Calculated properties

| crystal | space group | system | method | remark | surface energy γ [J m-2] |
|---|---|---|---|---|---|
| ZnAg2La (11-20) surface | R-3m, no. 166 | 9.1 Å slab | PET-OMat-S (machine-learned potential) | - | 0.77 |
| Zn3Zr (0001) surface | P6_3/mmc, no. 194 | 10.8 Å slab | PET-OMat-S (machine-learned potential) | - | 1.36 |
| SnCoTcTi (110) surface | F-43m, no. 216 | 6.5 Å slab | r2SCAN | - | 2.13 |
| Ba2CdTeO6 | Fm-3m | (110) surface, 8.8 Å film | r²SCAN+D3(BJ)-ATM | - | 1.28 |
| RbScTe2 | R-3m | (11-20) surface, 4.3 Å film | PET-OMat-S (machine-learned potential) | - | 0.17 |
| WPt5Cu4 | P4/mmm | (110) surface, 7.8 Å film | HISS | doubtful: it includes the strain energy of another functional's geometry | 2.13 |
| B-type lutetium oxide (100) surface | - | 17.9 Å slab | HSE06 | - | 1.25 |
| W3V2Ta (101) surface | P4/mmm, no. 123 | 11.8 Å slab | r²SCAN-L | doubtful: it includes the strain energy of another functional's geometry | 3.12 |